Within r²SCAN, Mg7Ta6O15 in No. 223 is found to have a magnetic moment of 0.00 μB per atom.
Within r²SCAN, RbKNaGaCl6 in No. 4 is found to have a magnetic moment of 0.00 μB per atom.
Within r²SCAN+rVV10, GaAl3Te6 in Pm is found to have a magnetic moment of 0.00 μB per atom.
Hg2CuTi-type Sc2FeSi was studied in r²SCAN+rVV10, where its magnetic moment equals 0.00 μB per atom.